Simulation summary

[r2SCAN] orthorhombic Mn2B [Fddd], (133) facet: surface energy = 2.54 J/m²
[r2SCAN] orthorhombic Ti5Rh [Cmcm], (001) facet: surface energy = 2.08 J/m²
[r2SCAN] triclinic MnFe4Ga [P-1], (-221) facet: surface energy = 2.05 J/m²
[r2SCAN] cubic Ti8ON7 [Fm-3m], (100) facet: surface energy = 1.53 J/m²
[r2SCAN] orthorhombic Ag2PbGeS4 [Ama2], (110) facet: surface energy = 0.34 J/m²
[r2SCAN] La2TiN3 [C2/c], (11-1) surface: surface energy = 1.19 J/m²
[r2SCAN+D4] triclinic P4S10 [P-1], (011) facet: surface energy = 0.11 J/m²
[r2SCAN] TiNb3N4 [Pm-3m], (110) surface (remark: perhaps lowered by a distortion): surface energy = 1.84 J/m²